DFT results

According to r2SCAN, a neutral Cs vacancy in CsB3H3 in Fm-3m (28-atom cell) has an average outward displacement of the defect's nearest neighbors of 0.050 Å and a largest displacement of a host atom of 0.093 Å.
According to r2SCAN, Cu substituting for Pt in orthorhombic PtSi in Pnma (1 in 16) has a substitution energy E_sub of 1.6 eV.
At the MS1 level, Ga₂SSeTe in Cm shows a directionally averaged hole effective mass (harmonic mean) of 0.663 mₑ.
At the HSE06 level, a neutral Ti-site vacancy (V_Ti) (next to 3 C) in Ti₃CAsN in P-3m1 (48 atoms per supercell, pure elements as reference) (remark: doubtful: it includes the strain energy of another functional's geometry) shows a formation energy E_f of 5.4 eV.
At the HSE06 level, a neutral Ir-site vacancy (V_Ir) (5-fold site) in La₂Ir₃PtSn₄ in P-4m2 (30 atoms per supercell, pure elements as reference) (remark: doubtful: it includes the strain energy of another functional's geometry) shows a formation energy E_f of 1.2 eV.
According to PBEsol, an YHg₃(0001) slab in P6₃/mmc (film thickness 9.7 Å) has an E_surf of 0.8 J/m^2.
At the r2SCAN level, a thin film exposing the (010) face of Nb₃Ru (~9 Å thick ({110} of the parent cubic lattice)) shows a work function Φ of 4.5 eV.
At the HSEsol level, a KHBr₂(11-20) slab in P6₃/mmc (film thickness 12.8 Å) shows a VBM depth below vacuum of 7.1 eV.